r2SCAN meta-GGA run on monoclinic ZrCuZn3 (space group P21/m) finished: average Bader volume of Zr = 15.6 Å^3, average Bader volume of Cu = 14.5 Å^3, average Bader volume of Zn = 15.2 Å^3
r2SCAN + spin-orbit coupling run on C26H26Br2O2P2 (space group P-1) finished: valence-band spin splitting = 0.00 meV, coefficient α of the SOC-induced valence-band spin splitting = 0.00 eV Å, SOC-induced conduction-band spin splitting = 0.00 meV, spin-splitting strength α in the conduction band = 0.00 eV Å
r2SCAN meta-GGA run on orthorhombic Sc3MnGa2 (space group Cmmm) finished: CIE L* = 76, a* (CIELAB colour) = 0.00, yellowness (b*) = 2, chroma (C*_ab) = 2
r2SCAN meta-GGA run on monoclinic Y6CSe5 (space group C2/m) finished: C46 = 18.3 GPa
r2SCAN meta-GGA run on CaCu5In2 (space group Immm) finished: CIE L* = 89, a* (CIELAB colour) = 1, yellowness (b*) = 12, chroma (C*_ab) = 12
r2SCAN meta-GGA run on orthorhombic BaSr2Zn4 (space group Immm) finished: C11 = 33.0 GPa, C12 = 21.8 GPa, C13 = 22.9 GPa, C22 = 45.9 GPa, C23 = 25.3 GPa, C33 = 33.1 GPa
r2SCAN meta-GGA run on monoclinic Fe3Ni4Ir (space group C2/m) finished: formation energy from the elements = -0.11 eV atom⁻¹
r2SCAN meta-GGA run on orthorhombic MoFe14Si (space group Cmmm) finished: μ_0M_s = 2.11 T, electron spin polarisation at ε_F = -28 %
r2SCAN meta-GGA run on tetragonal MgPd2Au6 (space group P42/mnm) finished: CIE L* = 80, a* (CIELAB colour) = 2, yellowness (b*) = 8, chroma (C*_ab) = 8
r2SCAN meta-GGA run on tetragonal W2Ru5Ir (space group I4/mmm) finished: ρλ along the worst axis = 7.08 ×10⁻¹⁶ Ω m²
r2SCAN meta-GGA run on orthorhombic UVN2 (space group Pnma) finished: ρλ along the worst axis = 91.8 ×10⁻¹⁶ Ω m²
r2SCAN meta-GGA run on tetragonal Y3Rh2Pt (space group P4/mmm) finished: real relative permittivity (n² − k²) at 633 nm = -5.7, imaginary part of the relative permittivity at 633 nm = 9.7